crystal	symmetry	case	theory	volume [Å³ per atom]
GaAl3N3P	Cm	-1.5% biaxial strain in the (010) plane	HSE06	12.6
Cu2SiS3	Cmc2_1, #36	biaxial ε∥ = -3%, (001) plane	PBEsol	16.4
Sc2CAs	P63/mmc	-	rev-vdW-DF2	16.2
ScAgSeTe	R-3m	at 1 GPa	MACE-MPA-0 (machine-learned potential)	24.9
PtCu2Sn2	P-6m2, #187	-	PBEsol	18.0
Ti2GaGe3	Amm2, #38	biaxial ε∥ = +2.4%, (001) plane	r²SCAN	16.4
V4Se5S3	Cm	-	rVV10	20.0
Nb2Ta2CN3	Pm, #6	-	PBEsol	10.8
B2PSb	R3m	+2% uniaxial strain along [11-20]	r²SCAN	15.1
SnSi2Ge3	P3m1, #156	biaxial ε∥ = -1.5%, (0001) plane	PET-OMat-S (machine-learned potential)	23.9
RePt3	I4/mmm, #139	-	LDA	14.5
Rb2ThSnS4	P2/m, #10	-	HISS+SOC	29.5
Ta2VCo2Cu	C2/m, #12	-	r²SCAN	13.2
MgNi2Al	P4/mmm, #123	uniaxial strain ε = +2.25% along [110]	PBEsol	12.8
ZnBAlS4	I-4	-	PET-OMAD-S (machine-learned potential)	18.4
ScMo5	C2/m	at 6 GPa	HSE06	15.6